First-principles data

| compound | symmetry | system | method | remark | result |
|---|---|---|---|---|---|
| Cd₂SeTe₂Zn | Cm | point defect Br_Se, 1/6 substitution | SCAN+rVV10 | doubtful: it includes the strain energy of another functional's geometry | ΔE_sub 1.0 eV |
| SbY₂ | P4/nmm | - | r2SCAN | - | mean density of states in a window of roughly ±0.2 eV centred on EF 0.740 states/eV per atom |